Calculated properties

We ran r²SCAN on Ca10O25V6 (P1, no. 1) and found that its density is 3.24 g/cm³, its energy above competing phases is -14 meV/atom and its cohesive energy is 6.02 eV/atom.
When beta-SiZr (Cmcm, no. 63) (elements: metals) is calculated with r²SCAN, the energy of the cheapest swap of two unlike atoms is 5.67 eV.
When CaN2Sn (R-3m, no. 166) is calculated with HSE06, the volume is 13 Å³ per atom.
When MoNiO4 (Cmcm, no. 63) is calculated with r²SCAN+U+rVV10, the volume is 12 Å³ per atom.
When pyrochlore La2Ti2O7 (Fd-3m) is calculated with r²SCAN, the formation energy is -3.6 eV per atom.
We ran r²SCAN on the (20-23) surface of YHfRe3Os (P63mc) and found that its surface energy is 2.8 J/m².
When Al8CsLaMg8N16Sr2 (I4/m, no. 87) is calculated with r²SCAN, the density is 3.99 g/cm³, the energy above competing phases is 43 meV/atom and the cohesive energy is 4.74 eV/atom.
We ran r²SCAN on the Al3NbTi2(151) surface (Cmmm, no. 65) and found that its work function is 4.2 eV.
When the Cs2CuSbSe4(100) surface (I-4, no. 82) is calculated with r²SCAN, the ionization potential is 4.9 eV.
When CaK2O4Sn (P2/c, no. 13) is calculated with HSE06, the calculated least direct gap is 4.38 eV, the density is 4.18 g/cm³ and the energy above competing phases is -13 meV/atom.
We ran r²SCAN+rVV10 on CuNa2Sb (Cmcm, no. 63) (elements: metals) and found that its energy of the cheapest swap of two unlike atoms is 1.24 eV.
We ran r²SCAN on CuIn15O24 (R-3, no. 148) and found that its shear modulus is 65 GPa and its Young's modulus is 173 GPa.
When AcWO4Cl (P21/c) (start: r²SCAN) is calculated with GW (G₀W₀@r²SCAN), the calculated band gap is 6.3 eV.
We ran r²SCAN on ferrite (Fe) and found that its formation energy is 0.0 eV per atom.
When ordered HgTe0.5Se0.5 (Pmn21, no. 31) is calculated with r²SCAN+rVV10, the volume is 30 Å³ per atom.
When Ca2Mg6N6Zn (P63/mmc, no. 194) is calculated with r²SCAN, the shear modulus is 62 GPa and the Young's modulus is 157 GPa.